Simulation summary

We ran DFT (r2SCAN) on layered lithium trititanate and found that its enthalpy of formation is -3.1 eV per atom.
When BaY6Si3B6O24F2 (P3m1) is calculated with hybrid DFT (HSE06), the theoretical energy gap is 7.1 eV.
When Mg₈Ge₈As₁₂P₃N (C2) is calculated with DFT (r2SCAN), the lightest principal electron mass is 0.18 m_0, the m*e along the heaviest axis is 0.27 m_0, the energy of the next band above the CBM at the same k-point, relative to the CBM is 0.46 eV, the minimum energy separation to the next conduction band for states near the CBM is 0.38 eV, the magnitude of the exchange splitting of the conduction band edge is 0.00 eV and the mh* along the lightest direction is 0.37 m_0.
We ran DFT (r2SCAN) on ordered PrTe₀.₇₅Se₀.₂₅ (R3̄m) and found that its shear modulus μ is 26 GPa and its Young's modulus is 69 GPa.